Task: estimate the r2SCANh result for spinel zinc chromite (+2.4% biaxial strain in the (001) plane) (remark: not the ground state).
Answer: maximum spin magnetic moment on a single atom 2.461 Bohr magnetons